1. clean AlAs (110), reaction N (adatom) + As (top layer) → N (top layer) + As (adatom) (incorporation of an adatom), lateral cell area of 1.36 nm²: r²SCAN+rVV10 (remark: not checked against measurements; includes a rearrangement of the surface) incorporation energy (negative if favourable) -1.48 eV